Simulation summary

ordered Cd₀.₂₅Hg₀.₂₅Zn₀.₅S (P-42m, no. 111), +1.8% shear strain between [110] and [001] by Hartree-Fock+SOC -> strain energy per atom 0.920 meV atom⁻¹, shear stress component 0.666 GPa
Cd₃Zn₃SeTe₅ (P3m1, no. 156), at 0.5 GPa by DFT-r2SCAN -> calculated minimum direct band gap 0.765 eV